First-principles data

Formula	Symmetry	Functional	Remark	Energy of formation [eV/atom]
HfSiC$_2$	Pmc2$_1$	r2SCAN meta-GGA	-	-0.3
Ca2CdS3	Immm	r2SCAN+D3(BJ)-ATM	-	-1.7
Fe$_5$Ga	Cmmm	r2SCAN+rVV10	doubtful: it includes the strain energy of another functional's geometry	-0.1
BaYZn$_4$	Immm	HSE06 hybrid DFT	doubtful: it relaxed to a cell whose proportions differ from the given one's by over 8%	-0.2
Y$_2$Sc$_6$N	Fm-3m	r2SCAN meta-GGA	-	-0.3
Na$_4$In$_2$PSb	Amm2	r2SCAN meta-GGA	-	-0.2
Au$_2$Br$_3$Cl	Pm	PBEsol+D3(BJ)	doubtful: it includes the strain energy of another functional's geometry	-0.2
Mg$_2$HgS$_3$	Cc	r2SCAN meta-GGA	-	-1.2
In4AlAs4Sb	R3m	AM05	doubtful: it includes the strain energy of another functional's geometry	-0.2
MgCoMn$_3$O$_8$	P6$_3$mc	DFT (PBEsol)	not the ground state	-1.8
NaIrS2	P63/mmc	PET-OMAD-S (machine-learned potential)	-	-0.7
Ti$_4$AsInN$_2$	P-6m2	PET-OMat-S (machine-learned potential)	-	-1.2
WV2S2Se4	Cm	MS0	doubtful: it includes the strain energy of another functional's geometry	-0.7
B$_3$N$_2$P	R32	rev-vdW-DF2	-	-0.7
Sc$_4$PTe$_4$	C2/m	DFT-LDA	doubtful: it includes the strain energy of another functional's geometry	-1.3
Au4Al	Cmmm	GAM	-	0.0
HfNb$_2$N	P4/nmm	PET-OMat-S (machine-learned potential)	-	-0.9
Hg$_2$OS	Cm	HSE06 hybrid DFT	-	-0.2
YCuSe$_2$	R-3m	PET-MAD-S 1.6 (machine-learned potential)	-	-1.3
Cu$_2$ZnSnS$_2$Se$_2$	Fmm2	DFT-LDA	-	-0.5
NbIr2	I4/mmm	r2SCAN meta-GGA	-	-0.2
Ba$_2$SeH$_2$	P-3m1	DFT (PBEsol)	-	-1.1
RuW3O8	Immm	r2SCAN+D3(BJ)	-	-1.9
K$_3$H$_2$F	Immm	r2SCAN meta-GGA	-	-1.2
trigonal ThAg2Br6	P-31m	r2SCAN+D3(BJ)	-	-1.5
Ni2CuAl5	Pm	optB88-vdW	doubtful: it includes the strain energy of another functional's geometry	-0.3
PtPd$_3$	P-6m2	WC	-	0.0
Ba2Sn3O8	C2/m	DFT (PBEsol)	-	-2.2
BaSb$_2$B$_2$O$_7$	R32	DFT (PBEsol)	-	-2.2
Sc3Sb2S	Immm	r2SCAN meta-GGA	-	-1.4
CaYPd$_4$In$_2$	P-6m2	TM	-	-0.7
tetragonal WNbTi2N2	P4mm	DFT (PBEsol)	-	-0.7